Calculated properties

Task: estimate the r2SCAN meta-GGA result for CdSb₂Sn [I4̄2d].
Answer: bulk modulus B 43 GPa